First-principles data

Within r2SCAN-D4//PBE0-D3(BJ), the gas-phase reaction SiMe3(NHSiMe3) + H2O → SiMe2(NHSiMe3)(OH) + CH4 (remark: not checked against measurements; the barrier from the reactants' complex may be much higher) is found to have an activation enthalpy at 298 K (one step, from separated reactants) of 162.7 kJ/mol.
Within r2SCAN-D4//PBE0-D3(BJ), the gas-phase reaction AlH2(SH) → AlH + H2S (remark: not checked against measurements) is found to have an activation enthalpy at 298 K (one step) of 260.2 kJ/mol.
Within r2SCAN-D4//ωB97X-D3(BJ), the gas-phase oxidative addition RuCl2(CO)2 + NH3 → RuH(NH2)Cl2(CO)2 (remark: the same calculation in ωB97M-V missed its lab check on activation energies) is found to have an activation enthalpy at 298 K (from separated reactants, singlet path) of 67.0 kJ/mol.
Within ωB97M(2)//PBE0-D3(BJ), the gas-phase reaction SbH2(NEtMe) → SbH2(NHMe) + C2H4 (remark: not checked against measurements) is found to have an activation enthalpy at 298 K (one step) of 265.0 kJ/mol.
the gas-phase reaction Zn(NMe2)2 + H2S → Zn(NMe2)(SH) + HNMe2 was studied in PBE0-D3(BJ) (remark: not checked against measurements; the reactants first form a complex; the barrier from the reactants' complex may be much higher), where its activation enthalpy at 298 K (one step, from separated reactants) equals -23.6 kJ/mol and its activation entropy at 298 K and 1 bar (one step, from separated reactants) equals -141 J/(mol K).
the gas-phase reaction Hf(OMe)4 + NH3 → Hf(NH2)(OMe)3 + MeOH was studied in CCSD(T)//PBE0-D3(BJ) (remark: not checked against measurements; the saddle lies below the separated products; the barrier from the reactants' complex may be much higher), where its activation enthalpy at 298 K (one step, from separated reactants) equals 39.3 kJ/mol.
the gas-phase reaction SnH3(OMe) → SnH4 + HCHO was studied in ωB97M(2)//PBE0-D3(BJ) (remark: not checked against measurements), where its activation enthalpy at 298 K (one step) equals 233.1 kJ/mol.
Within PBE0-D3(BJ)//ωB97X-D3(BJ), the gas-phase reaction HF + Si(CH3)(OSiH3)3 → CH4 + SiF(OSiH3)3 (second reactant: a molecular model of a methyl; surface modeled: a low-k organosilicate) (remark: not checked against measurements) is found to have an activation enthalpy at 298 K (from separated reactants, singlet path) of 133.1 kJ/mol.
the gas-phase reaction AsH2(NEtMe) → AsH2(NHMe) + C2H4 was studied in ωB97M-V//PBE0-D3(BJ) (remark: not checked against measurements), where its activation enthalpy at 298 K (one step) equals 273.3 kJ/mol, its Gibbs energy of activation at 298 K and 1 bar (one step) equals 273 kJ/mol, its Gibbs energy of activation at 500 K and 1 bar (one step) equals 273 kJ/mol and its Gibbs energy of activation at 700 K and 1 bar (one step) equals 273 kJ/mol.
Within PBE0-D3(BJ)//ωB97X-D3(BJ), the gas-phase reaction RuO4 + Si(OH)(OSiH3)3 → RuO3(OSi(OSiH3)3)(OH) (second reactant: a molecular model of a lone silanol; surface modeled: silica) (remark: not checked against measurements) is found to have an activation enthalpy at 298 K (from separated reactants, singlet path) of 107.8 kJ/mol.
the gas-phase reaction GeEt4 + H2S → GeEt3(SH) + C2H6 was studied in r2SCAN-D4//PBE0-D3(BJ) (remark: not checked against measurements; the barrier from the reactants' complex may be much higher), where its activation enthalpy at 298 K (one step, from separated reactants) equals 174.2 kJ/mol.
Within r2SCAN-D4//PBE0-D3(BJ), the gas-phase reaction GaH2(SH) → GaH + H2S (remark: not checked against measurements) is found to have an activation enthalpy at 298 K (one step) of 213.3 kJ/mol.